{"compound": "amorphous SiO2 surface bearing 4.1 OH groups per nm²", "system": "reaction O-[C5H15N2Si]* + HfCl4 → O-HfCl3* + [C5H15N2Si]Cl at a full inhibitor layer of tris(dimethylamino)(methyl)silane (bound by SiMe(NMe2)3 + H* → SiC5H15N2* + C2H7N; 1.4 per nm²), in-plane cell area 1.45 nm²", "method": "ωB97M-V//r2SCAN+rVV10", "remark": "not checked against measurements; an unconfirmed saddle; one patch of a glass that a learned potential made; other bonds change too; the slab has a lower form", "apparent barrier (transition state vs. separated reactants) [eV]": 0.41, "activation energy Ea referenced to the adsorbed state [eV]": 1.36}
{"compound": "pristine W(110)", "system": "reaction [C6H4N3]H* + HfCp(NMe2)3 → [C6H4N3]Hf(C5H5)(NMe2)2* + HNMe2 (HfCp(NMe2)3 = (cyclopentadienyl)tris(dimethylamido)hafnium) at a full inhibitor layer of benzotriazole (bound by benzotriazole → C6H5N3*; 2.0 per nm²), in-plane cell area 1.48 nm²", "method": "r2SCAN+rVV10", "remark": "not checked against measurements; a spectator ligand has slipped on or left its metal; from a constrained structure, not a true saddle", "apparent barrier (transition state vs. separated reactants) [eV]": -0.12, "activation energy Ea referenced to the adsorbed state [eV]": 1.13}
{"compound": "amorphous Si3N4, surface groups: 4.3 NH2/nm² + 4.3 NH/nm²", "system": "reaction [CH3O3S]* + Ru(tmm)(CO)3 → [CH3O3S]Ru(tmm)(CO)2* + CO (Ru(tmm)(CO)3 = tricarbonyl(trimethylenemethane)ruthenium) at a full inhibitor layer of methanesulfonic acid (bound by MeSO3H + NH2* → CH3SO3* + NH3; 3.4 per nm²), in-plane cell area 1.16 nm²", "method": "r2SCAN+rVV10", "remark": "not checked against measurements; an unconfirmed saddle; its edge-sharing tetrahedra may be unusually reactive; one patch of a glass that a learned potential made; the slab has a lower form", "apparent barrier (transition state vs. separated reactants) [eV]": 1.30, "activation energy Ea referenced to the adsorbed state [eV]": 1.98}
{"compound": "amorphous Al2O3 with 7.2 OH per nm²", "system": "reaction O-H* + AlMe2(OiPr) → O-AlMe2* + iPrOH (AlMe2(OiPr) = isopropoxodimethylaluminium) at a full inhibitor layer of bis(dimethylamino)dimethylsilane (bound by SiMe2(NMe2)2 + H* → SiC4H12N* + C2H7N; 1.8 per nm²), less one molecule per cell,, 1.11 nm² cell", "method": "r2SCAN+rVV10", "remark": "not checked against measurements; one patch of a glass that a learned potential made; the slab has a lower form", "apparent barrier (transition state vs. separated reactants) [eV]": -1.65, "activation energy Ea referenced to the adsorbed state [eV]": 0.86, "shift of the transition-state energy by the inhibitor, inhibited less uninhibited surface, each at its best site [eV]": 0.76, "reaction energy from the separated reactants to the adsorbed products [eV]": -2.13, "ΔE_rxn (separated reactants → separated products) [eV]": -1.09}